Calculated properties

Ge (Fd-3m) with Tl on 1.56% of the Ge sites (6.8×10²⁰ cm⁻³), periodic array of neutral dopants, at the undoped r2SCAN lattice, no spin-orbit coupling, conduction band edge taken at L | LAK on r2SCAN geometries (remark: not checked against measurements) | EV − EF: 0.296 eV | conduction band minimum relative to the Fermi level: 0.919 eV
Ge-site-doped SiGe (F-43m) with 7.3×10²⁰ Ga atoms per cm³ (3.12% of that sublattice), ordered alloy, periodically repeated neutral dopants, lattice constants fixed at the undoped r2SCAN values, no SOC | HSE06 on r2SCAN geometries (remark: not checked against measurements) | valence band maximum relative to the Fermi level in the undoped crystal with the same hole density and a uniform neutralising background: 0.295 eV
Ga-doped 4H-SiC (P6₃mc, 1.56% of Si sites substituted, 7.6×10²⁰ cm⁻³), ordered array of neutral impurities on hexagonal (h) sites, 4 nearest-neighbor C, pure host's r2SCAN lattice, local symmetry 3m, spin-orbit coupling neglected | HSE06 on r2SCAN geometries (remark: not checked against measurements; another form is close in energy, and other methods may prefer it) | EV − EF: 0.125 eV | conduction band minimum relative to the Fermi level: 3.173 eV
In-site-doped InAs (F-43m) with 6.6×10²⁰ Be atoms per cm³ (3.7% of that sublattice), periodically repeated neutral impurity, at the pure host's r2SCAN+rVV10 lattice constants, SOC not included | HSE06 on r2SCAN geometries (remark: not checked against measurements) | EV − EF: 0.207 eV | conduction band minimum relative to the Fermi level: 0.619 eV
Ge (Fd-3m) with Ga on 3.12% of the Ge sites (1.4×10²¹ cm⁻³), periodic array of neutral dopants, at the undoped r2SCAN lattice, no spin-orbit coupling, conduction band edge taken at L | DFT (r2SCAN) (remark: not checked against measurements) | valence band maximum relative to the Fermi level in the undoped crystal with the same hole density and a uniform neutralising background: 0.492 eV
hexagonal MoTe2 (2H, P63/mmc) with 12.5% Ta occupancy of the Mo site (1.6×10²¹ Ta atoms/cm³), layered bulk, neutral dopants in a periodic supercell, undoped r2SCAN+rVV10 lattice parameters, without SOC | TASK on r2SCAN+rVV10 geometries (remark: not checked against measurements; the sampled k-points may miss some valleys) | valence band maximum relative to the Fermi level in the undoped crystal with the same hole density and a uniform neutralising background: 0.234 eV
Nb-doped 2H-MoS2 (P63/mmc) with 4.17% of Mo sites substituted (7.7×10²⁰ cm⁻³), layered bulk, neutral dopants in a periodic supercell, undoped r2SCAN+rVV10 lattice parameters, without SOC | HSE06 on r2SCAN+rVV10 geometries (remark: not checked against measurements) | Fermi level penetration into the valence band (rigid bands of the pure host, same hole density): 0.408 eV | N(EF) of the undoped host with rigid bands at the same hole concentration: 3.2e+21 per eV per cm³
Si3Ge (P-4m2) doped with boron to 7.5×10²⁰ cm⁻³ (2.08% of the silicon sites), ordered alloy, periodic array of neutral dopants, site beside 4 Si, at the undoped r2SCAN lattice, site symmetry -42m, no spin-orbit coupling | TASK on r2SCAN geometries (remark: not checked against measurements; another form is close in energy, and other methods may prefer it) | EV − EF: 0.315 eV | conduction band minimum relative to the Fermi level: 1.017 eV
Ta-doped 2H-MoSe2 (P63/mmc) with 2% of Mo sites substituted (3.2×10²⁰ cm⁻³), layered bulk, neutral dopants in a periodic supercell, undoped r2SCAN+rVV10 lattice parameters, without SOC | r2SCAN on r2SCAN+rVV10 geometries (remark: not checked against measurements) | Fermi level penetration into the valence band (rigid bands of the pure host, same hole density): 0.180 eV | N(EF) of the undoped host with rigid bands at the same hole concentration: 2.7e+21 per eV per cm³
3.0×10²¹ cm⁻³ B-doped SiC (polytype 4H, P63mc, Si-site dopant fraction 6.25%), ordered array of neutral impurities on hexagonal (h) sites, 4 nearest-neighbor C, pure host's r2SCAN lattice, local symmetry 3m, spin-orbit coupling neglected | HSE06 on r2SCAN geometries (remark: not checked against measurements; another form is close in energy, and other methods may prefer it; the Fermi level is uncertain) | EV − EF: 0.400 eV | conduction band minimum relative to the Fermi level: 3.331 eV
As-doped 2H-MoS2 (P63/mmc) with 1% of S sites substituted (3.7×10²⁰ cm⁻³), layered bulk, neutral dopants in a periodic supercell, undoped r2SCAN+rVV10 lattice parameters, without SOC | TASK on r2SCAN+rVV10 geometries (remark: not checked against measurements) | valence band maximum relative to the Fermi level in the undoped crystal with the same hole density and a uniform neutralising background: 0.252 eV
bulk GaAs (F-43m) in which Mg substitutes for 6.25% of the Ga (N_Mg = 1.4×10²¹ cm⁻³), non-SOC calculation, ordered array of neutral impurities, host at its undoped r2SCAN lattice constants | TASK on r2SCAN geometries (remark: not checked against measurements) | Fermi level penetration into the valence band (rigid bands of the pure host, same hole density): 0.364 eV | N(EF) of the undoped host with rigid bands at the same hole concentration: 6.1e+21 per eV per cm³